DFT results

At the r²SCAN level, A15 Nb3Al (remark: doubtful: the average over energy may be far from the value at the Fermi level itself, and can even change the other way) shows an electronic DOS in a window of about ±0.2 eV centered on the Fermi energy of 1.481 states/eV per atom.

At the revPBE level, B2 RuSi (remark: doubtful) shows an electronic DOS in a window of about ±0.2 eV centered on the Fermi energy of 0.125 states/eV per atom.

According to PBE, a 2D slab of ReSeTe has an electronic DOS in a window of about ±0.2 eV centered on the Fermi energy of 0.886 states/eV per atom.

At the PBE level, a 2D slab of SnZrBi2Br2 (remark: doubtful) shows an electronic DOS in a window of about ±0.2 eV centered on the Fermi energy of 0.465 states/eV per atom.

At the PBEsol level, B2 RuAl (space group Pm-3m, no. 221) (-2% (001) biaxial strain) shows an electronic DOS in a window of about ±0.2 eV centered on the Fermi energy of 0.760 states/eV per atom, an average band velocity magnitude at E_F of 5.709 10⁵ m/s, a strain energy per atom of 11.48 meV/atom and an avg. in-plane stress (+ = tension) of -7.103 GPa.

At the r²SCAN level, InGaAsBi (space group P3m1, no. 156) (with the lattice vectors of InGaAsSb) (remark: doubtful) shows an electronic DOS in a window of about ±0.2 eV centered on the Fermi energy of 0.165 states/eV per atom.

According to LDA, Be2Hf2AlSb (space group P-6m2, no. 187) (+0.8% (0001) biaxial strain) has an electronic DOS in a window of about ±0.2 eV centered on the Fermi energy of 0.180 states/eV per atom, a strain energy per atom of 1.449 meV/atom and an avg. in-plane stress (+ = tension) of 1.881 GPa.

According to SCAN, CoPt2Si6 (space group Immm, no. 71) has an electronic DOS in a window of about ±0.2 eV centered on the Fermi energy of 0.150 states/eV per atom.

At the revPBE level, InVSe4 (space group Cmmm, no. 65) (at a pressure of 5 GPa) shows an electronic DOS in a window of about ±0.2 eV centered on the Fermi energy of 0.569 states/eV per atom, a degree of spin polarisation around E_F of 39.36 % and a largest single-site spin moment (m_max) of 0.928 μB.

At the r2SCAN+rVV10 level, InBNSb (space group Cm) shows an electronic DOS in a window of about ±0.2 eV centered on the Fermi energy of 0.320 states/eV per atom and an average band velocity magnitude at E_F of 7.046 10⁵ m/s.

At the PW91 level, ZrTi2MoN4 (space group R3m, no. 160) shows an electronic DOS in a window of about ±0.2 eV centered on the Fermi energy of 0.465 states/eV per atom.

According to PBE, Ta2Nb2CN3 (space group P4/mmm, no. 123) (at a pressure of 2 GPa) has an electronic DOS in a window of about ±0.2 eV centered on the Fermi energy of 0.475 states/eV per atom.

According to PBE, ScGe (space group Cmcm, no. 63) has an electronic DOS in a window of about ±0.2 eV centered on the Fermi energy of 0.516 states/eV per atom and an average band velocity magnitude at E_F of 4.410 10⁵ m/s.

According to r2SCAN+rVV10, TaTi4C5 (space group R-3m, no. 166) has an electronic DOS in a window of about ±0.2 eV centered on the Fermi energy of 0.203 states/eV per atom.

According to PBE, Pt3NiGe2Si2 (space group Pm, no. 6) has an electronic DOS in a window of about ±0.2 eV centered on the Fermi energy of 0.285 states/eV per atom.

According to PBE, HfPt3Si4 (space group Pm) (+1.6% uniaxial strain along [100]) has an electronic DOS in a window of about ±0.2 eV centered on the Fermi energy of 0.506 states/eV per atom, a strain energy per atom of 1.604 meV/atom and a σ (uniaxial, tension positive) of 1.984 GPa.